DFT results

AgScV2O7 (space group C2, no. 5), mobile holes (h⁺) by HSE06 with spin–orbit coupling => Seebeck coefficient at 300 K (doping 1e+18 per cm³) 622 μV/K, Seebeck coefficient at 300 K (doping 1e+19 per cm³) 424 μV/K, Seebeck coefficient at 300 K (doping 1e+20 per cm³) 233 μV/K, Seebeck coefficient at 300 K (doping 1e+21 per cm³) 81 μV/K